DFT results

When CaLa2ZrO6 (100) (P21/c) is calculated with r2SCAN meta-GGA, the surface energy is 1.2 J/m2.
When Ti3B2O (Cmmm) is calculated with r2SCAN meta-GGA (remark: the magnetic order is undecided), the largest atomic moment is 0.26 μB, the magnetisation is 0.00 T, the size of the spin polarisation at Fermi level is 0.00 % and the lead of parallel spins over the best other order is -1.8 meV per magnetic atom.